Calculated properties

According to ωB97M-V//ωB97X-D3(BJ), gaseous Ni(Me-amd)2 (name: bis(N,N'-dimethylacetamidinato)nickel) has a Ni 3d AO contribution to the excess-electron MO (optimized anion) of 87 %, a N 2p AO contribution to the excess-electron MO (optimized anion) of 9 % and an excess-electron orbital RMS radius (optimised anion) of 1.2 Å. According to r²SCAN+rVV10, initially bare rutile GeO2(110), after replacing 1.9 O per nm² by 2 Br each (1.07 nm² cell) (remark: sensitive to the slab's thickness) has a no. of broken back bonds (whole cell) of 0. According to r²SCAN ΔSCF on HSE06 geometries, an N atom (bonded to 2 Si at 1.67 to 1.73 Å and 1 Al at 1.85 Å; bonded to the added Al; 2.9 Å into the amorphous Si3N4 from the interface) at a Si dangling bond (backed by three N) with Al in place of the Si (charge -3; spin moment 1 μB; 2.1 Å into the amorphous Si3N4 from the interface) in a stack of SiO2 film on Si3N4 (remark: atoms' shifts narrowly missed their lab check; one small model of the interface; the mean of any spin-split line) has a N 1s CLS vs. the same atom with the defect absent of -2.73 eV. At the r²SCAN molecular dynamics level, one impact of a neutral 25 eV Ar atom on uncovered amorphous Al2O3 surface (normal incidence, impact line 0.83 Å from an O atom 1.5 Å below the top and 1.21 Å from an Al atom 1.9 Å below the top, slab at 0 K) (remark: one trajectory, not a mean; a learned potential made the glass) shows a max. Ar depth relative to the highest host atom (positive below, negative above) of 1.32 Å, a distance of closest approach between the projectile and any Al atom of 1.80 Å, a distance of closest approach between the projectile and any O atom of 1.74 Å, a highest single-atom aluminum recoil energy in the target of 2.66 eV and a highest single-atom oxygen recoil energy in the target of 6.77 eV. At the r²SCAN on HSE06 geometries level, the Al-Nb pair (Al_Hf–Nb_Hf) in m-HfO2 (charge -1, spin 1/2, about C1 symmetry, nucleus: Hf with 7 O at 2.04 to 2.26 Å, 3.47 Å from the atom with the most spin) (remark: hardly checked against measurements for such a metal; the isotropic part lacks core polarization) shows an isotropic hyperfine coupling constant of ¹⁷⁷Hf of 6.10 MHz and a ¹⁷⁷Hf dipolar HFC A_dip (A∥ = A_iso + 2A_dip) of -0.18 MHz. At the HSE06 on r²SCAN geometries level, an O atom (bonded to 2 Ga and 1 Zn; 3.36 Å from the defect) at interstitial H (charge -1; as a hydroxyl; nearest metals Ga at 2.4 Å, Ga at 2.6 Å, Zn at 2.7 Å, Ga at 2.8 Å and Ga at 2.8 Å) in amorphous Ga-Zn oxide (Ga:Zn = 1:1) (remark: such values missed their lab check; a learned potential made the glass; metals trap two of the electrons) shows a ¹⁷O QCC (C_Q) of 5.17 MHz. At the RPBE level, W in Pm-3n (A15-type structure, tensile axis [100], uniaxial stress state) shows a true stress at 1% tensile strain of 5.06 GPa, a true stress at 2.5% tensile strain of 11.9 GPa, a true stress at 5% tensile strain of 21.5 GPa, a true stress at 7.5% tensile strain of 28.9 GPa, a true stress at 10% tensile strain of 33.9 GPa and a true stress at 12.5% tensile strain of 36.7 GPa. According to r²SCAN+rVV10, the band of the skeletal bend at CH bonded to two C and Ru (the 3rd highest in wavenumber of 3 such; 3 modes per cell) at the reacting site after the step RuCp2 → Ru(C5H5)* + C5H5* on clean (0001) surface of ruthenium (in-plane cell area of 1.0 nm²) (remark: such values missed their lab check in r2SCAN+rVV10; the product may have lower forms) has a lower end of the band's harmonic frequency range of 577 1/cm and a highest harmonic frequency in the band of 595 1/cm. At the HSE level, the S-vacancy pair (S_P–Va_P) in ZB InP (charge +1, spin 1/2, about C1 symmetry, nucleus: In with 3 P at 2.56 to 2.60 Å and 1 In at 3.22 Å, with the most spin) (remark: this charge is never the stable one; the isotropic part lacks core polarization) shows an A(¹¹⁵In) principal value (smallest in magnitude) of 1777 MHz, an indium-115 hyperfine tensor eigenvalue with the second-largest absolute value of 1787 MHz and an A(¹¹⁵In) principal value (largest in magnitude) of 2045 MHz. At the r²SCAN ΔSCF on r²SCAN+rVV10 geometries level, a C atom (in C5H7O2; bonded to O and 2 C, and to N of the surface; one of 2 alike) of reacted acetylacetone (enol) (split into C5H7O2 (on N and Si) and H (on N)) on pristine β-Si3N4(0001) (adsorbate coverage of 0.67 per nm²) (remark: not checked against measurements; the surface is metastable, as it has a lower form; other products may be lower) shows a C 1s core-level shift (CLS) vs. C bonded to O and 2 C in gas-phase Hacac (C–O 1.25 Å, C–C 1.43–1.50 Å) of 0.26 eV, an initial-state part of the C 1s shift (relative to C bonded to O and 2 C in gaseous Hacac, C-O 1.25 Å, C-C 1.43 to 1.50 Å) of 1.72 eV and a final-state (screening) part of the C 1s shift (relative to C bonded to O and 2 C in gaseous Hacac, C-O 1.25 Å, C-C 1.43 to 1.50 Å) of -1.46 eV. According to r²SCAN, an Os dopant on a Ti site (Os_Ti) in TiSi in Pnma (chemical potentials bounded by the elemental phases or spontaneous vacancy formation, competing compounds not considered) (remark: not checked against measurements) has a heat of solution of bulk osmium at the Ti-rich limit of 2.14 eV and a heat of solution of bulk osmium at the Si-rich limit of 0.53 eV. According to HSE06 on r²SCAN geometries, an O atom (bonded to 1 In and 3 Zn at 1.94 to 2.24 Å) (the higher in coupling of 2 such) in indium zinc oxide (amorphous, 1 In per 5 Zn) (quenched structure 5, no defects) (remark: such values missed their lab check; a learned potential made the glass) has a ¹⁷O QCC (C_Q) of -1.73 MHz. At the RPBE level, an interstitial He atom (He_i) in theta-TaN in P-6m2 (lowest-energy structure on the migration pathway) (remark: not checked against measurements) shows a lowest eigenvalue of the elastic dipole tensor (positive for lattice expansion) of 6.0 eV, a second-largest principal component of the elastic dipole tensor (positive if the defect expands the lattice) of 11.6 eV and a P1 (elastic dipole principal values ordered P1 ≥ P2 ≥ P3, positive for dilatation of the crystal) of 11.6 eV. At the G0W0@ωB97X-D3(BJ)//ωB97X-D3(BJ) level, gaseous Nb(OMe) (name: methoxoniobium) (remark: not checked against measurements) shows a vertical ionization energy from occupied level 1 (counted from the HOMO, degenerate levels as one) of 6.7 eV, a vertical ionization energy from occupied level 2 (counted from the HOMO, degenerate levels as one) of 6.9 eV, a vertical ionization energy from occupied level 3 (counted from the HOMO, degenerate levels as one) of 7.1 eV, a vertical ionization energy from occupied level 4 (counted from the HOMO, degenerate levels as one) of 10.7 eV, a vertical ionization energy from occupied level 5 (counted from the HOMO, degenerate levels as one) of 11.0 eV and a vertical ionization energy from occupied level 6 (counted from the HOMO, degenerate levels as one) of 14.8 eV. At the r²SCAN on r²SCAN+rVV10 geometries level, a surface O atom (bonded to H and 3 Zn; level with the adsorbate-free surface's top heavy atom) beside reacted H2S (split into SH (on Zn) and H (on O)) on clean (10-10) surface of wurtzite ZnO (adsorbate coverage of 0.75 per nm²) (remark: other products may be lower) shows a Bader charge on O in the ground state of -1.28 e and an O Bader charge (core-hole state, incl. hole charge) of -0.84 e. According to GGA-PBEsol, the band of the O-H stretch of weakly hydrogen-bonded OH bonded to Zr (one mode per cell) at the reacting site after the step O-HfCl3* + H2O → O-HfCl2(OH)* + HCl (earlier: HfCl4 binds at O-H and loses Cl as HCl) on hydroxylated monoclinic ZrO2(-111) slab carrying 4.5 bridging OH groups per square nanometer (in-plane cell area of 1.3 nm²) (remark: not checked against measurements; the product may have lower forms) has an IR intensity per cell with the field normal to the surface of 15 km/mol. According to PW6B95-D3(BJ)//ωB97X-D3(BJ), MoO2Cl2 + H2S → MoO(OH)(SH)Cl2 (addition, gas phase) (remark: not checked against measurements) has a ΔH‡ (298 K, singlet path, vs. separated reactants) of 82.0 kJ mol⁻¹. According to r²SCAN, an O atom (bonded to 2 In and 2 Zn at 2.00 to 2.27 Å) in indium zinc oxide (amorphous, 5 In per 1 Zn) (quenched structure 3, no defects) (remark: such values missed their lab check; a learned potential made the glass) has a ¹⁷O QCC (C_Q) of 3.38 MHz and a quadrupolar asymmetry parameter ηQ of 0.17. According to r²SCAN molecular dynamics, one impact of a neutral 50 eV Ar atom on bare TiN(100) slab (incident at 55° from the normal, on a line that passes 1.00 Å from N at the top and 0.68 Å from Ti 0.2 Å below the top, slab at 0 K, depths below the host's highest atom, negative above it) (remark: one trajectory, not a mean) has a projectile depth at 26 fs of -1.81 Å, a projectile depth at 30.5 fs of -1.48 Å, a projectile depth at 44.7 fs of -1.03 Å, a projectile depth at 59.2 fs of -1.66 Å, a projectile depth at 76.9 fs of -2.79 Å and a projectile depth at 94.6 fs of -3.93 Å. According to r²SCAN+rVV10//rev-vdW-DF2, Rh(acac)(CO)2_ad → Rh(CH3C(O)CHC(CH2)O)(CO)2_ad + H_ad on rhodium (211) bearing 11.2 preadsorbed B per nm² (1.78 nm² cell, acac: acetylacetonate) (remark: the same calculation in rev-vdW-DF2 missed its lab check on clean surfaces' barriers; the slab's lower magnetic state isn't used) has an apparent activation barrier, referenced to the gas-phase reactant of -3.41 eV. At the r²SCAN level, a Zn atom (bonded to 4 O; 3.47 Å from the defect) at an O vacancy holding one H (charge -1; as H on metal; the missing O was bonded to 1 Ga and 3 Zn; nearest metals Ga at 1.6 Å, Zn at 1.8 Å, Zn at 2.1 Å, Zn at 2.7 Å and Ga at 3.2 Å) in amorphous Ga-Zn oxide (Ga:Zn = 1:5) (remark: not checked against measurements; a learned potential made the glass; metals trap two of the electrons, and in HSE06 such forms are almost never as stable as charge +1; without the cell's charged background, about 0.2 eV higher per unit of positive charge; with the core hole its sign may differ) shows an initial-state ΔBE(Zn 1s) vs. the Zn mean in the defect-free film of -0.07 eV and a Zn 1s binding energy shift without final-state effects, relative to the same atom in the absence of the defect of 0.02 eV. At the r²SCAN on HSE06 geometries level, Hg on Si's site in zinc-blende SiGe in F-43m (an ordered alloy, charge 0, spin 1, about C3v symmetry, nucleus: Ge with 4 Si at 2.40 to 2.41 Å, 3.83 Å from the atom with the most spin, mean of 6 alike) (remark: the ground state is unsure; the isotropic part lacks core polarization) shows a ⁷³Ge Fermi contact hyperfine interaction of -3.51 MHz and a b(⁷³Ge) (hyperfine tensor with A∥ = a + 2b) of -1.04 MHz. According to HSE06 (relaxed in HSE06), interstitial O in amorphous In-Ga oxide (In:Ga = 1:5) (at a site where it rests at charge 0 as a peroxide ion, with O bonded to Ga at 1.97 Å, Ga at 2.01 Å, and O bonded to Ga at 1.95 Å, In at 2.23 Å, Fermi level at the conduction band minimum, against ½O2) (remark: a learned potential made the glass; not checked against measurements, and a related check on crystals missed; one site in one model) has a charged-state formation energy (q = -1) of 0.30 eV and a charged-state formation energy (q = -2) of -1.50 eV. According to HSE06//r²SCAN+rVV10, the reaction Cl(g) → Cl(surface) on initially bare 4H-SiC(11-20) after adsorption of 11.2 Cl per nm² (surface area of 1.07 nm² per cell) (remark: r2SCAN+rVV10 missed its lab check on metals; a rebuilt layer, which a real surface needn't reach) has a mean differential reaction energy over the range from zero to this coverage of -3.10 eV. According to harmonic transition-state theory on RPBE//rev-vdW-DF2, the reaction Ni(iPr-amd)2* + H* → Ni(iPr-amd)* + HiPr-amd* on Ni/Si-terminated NiSi(111) precovered with 2.6 H per nm² (1.54 nm² cell, HiPr-amd: N,N'-diisopropylacetamidine, iPr-amd: N,N'-diisopropylacetamidinate) (remark: the layer rearranges into a higher form than its reference, and a lower one may exist; a lower path may have been missed; may be too fast, as any rise to the separated fragments isn't counted) has a base-10 logarithm of the per-site forward rate constant in s⁻¹ at 200 °C and unit coverages of 6.1, a base-10 logarithm of the per-site forward rate constant in s⁻¹ at 300 °C and unit coverages of 7.3 and a base-10 logarithm of the per-site forward rate constant in s⁻¹ at 400 °C and unit coverages of 8.1. According to HSE06 on r²SCAN geometries, an O atom (bonded to 1 In and 2 Ga; 2.82 Å from the defect) at an O vacancy (charge +2; the missing O was bonded to 1 Ga and 3 Zn; nearest metals Zn at 2.3 Å, Zn at 2.4 Å, Zn at 2.6 Å, Ga at 3.0 Å and Zn at 3.4 Å) in a-In–Ga–Zn–O with cation ratio In:Ga:Zn = 2:1:3 (remark: such values missed their lab check; a learned potential made the glass) has a ¹⁷O QCC (C_Q) of 5.36 MHz. According to r²SCAN+rVV10, SiMe3(NMe2) adsorbed on Si(111), with one F on each top Si atom (coverage 0.87 per nm², intact) (remark: the gap nearly closes, so it's sensitive to the cell and method; an idealized termination) has a Q_Bader(adsorbate), net of 0.11 e and a vacuum level shift upon adsorption of -0.43 eV. According to r²SCAN+rVV10, zinc blende GaN co-doped with 12.5% Ca and 12.5% Ge on the cation sites (0 GPa, Ga36Ca6Ge6N48 quasirandom supercell, single configuration) has an effective coordination number of gallium of 3.9, an average bond length lav of Ga of 1.952 Å, an effective coordination number of germanium of 3.9, an average bond length lav of Ge of 1.880 Å, an effective coordination number of calcium of 4.0 and an average bond length lav of Ca of 2.244 Å. At the r²SCAN+rVV10 level, the etch step (*O)3Si(CH3) + OH(g) → (*O)3Si(CH2•) + H2O(g) (OH• taking H) on hydroxylated (101) face of α-cristobalite (SiO2) bearing 4.9 Q³ silanols per nm² (simulation cell of 1.63 nm²) shows a ZPE correction to Ea (adsorbed state → TS) of -0.04 eV, a zero-point correction to the barrier measured from the separated reactants of 0.03 eV, a ΔZPE for reactant adsorption of 0.07 eV and a ZPVE term in ΔEr (sep. reactants → sep. products) of -0.03 eV. According to RPBE//rev-vdW-DF2, the reaction Ir(CH2CH)(C2H4)(acac)* → Ir(C2H4)(acac)* + CH2CH* on Ir(100) (acac: acetylacetonate) has an ETS − EIS, with the adsorbed reactant as initial state of 0.85 eV. According to r²SCAN on HSE06 geometries, the O-Se pair (O_As–Se_As) in cubic GaAs (charge +1, spin 1/2, about Cs symmetry, nucleus: Ga with 2 As at 2.46 Å and 1 Se at 2.58 Å, with the most spin) (remark: this charge is never the stable one; the isotropic part lacks core polarization; in a test radical the isotropic part was over 25% off the all-electron value) has an isotropic hyperfine parameter a(⁶⁹Ga) of 2368 MHz and a dipolar hyperfine coupling T(⁶⁹Ga) (A∥ = A_iso + 2T) of 75.7 MHz. According to r²SCAN+rVV10, isolated V atom on substrate-free 1H-WS2 single layer with two side-by-side through-thickness S divacancies (where the atom settles on the sheet) has a net Bader charge of V of 0.85 e, a Hirshfeld spin moment of V of 0.98 μB, a total magnetic moment of 1 μB, a r_min(V–S) of 2.41 Å and a r_min(V–W) of 2.43 Å.